DFT results

(100)-oriented Al₅In₂ surface in C2/m, no. 12, 13.4 Å thick film by PBE (remark: doubtful: it includes the strain energy of another functional's geometry) -> specific surface energy 0.77 J m-2